Calculated properties

| formula | space group | theory | calculated energy gap [eV] |
|---|---|---|---|
| InCu2S3 | Fdd2, #43 | HSE06 | 0.00 |
| USrK2Cl8 | P2/m, #10 | HSE06 | 3.17 |
| Rh2EuSi2 | I4/mmm, #139 | HSE06 | 0.00 |
| Zn11In | I41/amd | r2SCAN | 0.00 |
| Ta2Pd8Ga | Immm | r2SCAN | 0.00 |
| Cu2CaBaP2 | P-3m1, #164 | HSE06 | 0.00 |
| Ca2Ag2BiSb | Pm | HSE06 | 0.16 |
| Pb3Te2Cl2 | C2/m, #12 | HSE06 | 1.56 |